Calculated properties

bare monoclinic HfO2(001), surface Hf atom (bonded to 6 O; 0.9 Å below the adsorbate-free surface's top heavy atom) beside reacted H2S (split into SH (on Hf) and H (on O)), coverage 0.95 per nm² / r²SCAN ΔSCF on r²SCAN+rVV10 geometries (remark: its lab check passed, but had no case like this; the surface is metastable, as it has a lower form; its calibration, in a metal, may not carry over; other products may be lower; less sure for a transition metal in a compound) / E_B(Hf 4f7/2) (adsorbate-free surface E_vac = 0, calibrated to one experimental line) 22.16 eV